We ran harmonic transition-state theory on r2SCAN+rVV10//rev-vdW-DF2 on the reaction Mo((CH3)3CN)(N(CH3)2)* → Mo(N(CH3)2)* + (CH3)3CN* on Mo/N-terminated β-Mo2N(001) (remark: the same calculation in rev-vdW-DF2 missed its lab check on barriers; the program warned about an electronic state; a much lower path may exist; an earlier saddle may be higher) and found that its log10 k$_{fwd}$ (s⁻¹) at 200 °C is -4.2, its log10 k$_{fwd}$ (s⁻¹) at 300 °C is -1.2 and its log10 k$_{fwd}$ (s⁻¹) at 400 °C is 0.9.